{"formula": "CsFPb2S2", "sg": "Imm2", "xc": "r2SCAN", "V/N [Å^3/atom]": 27.9}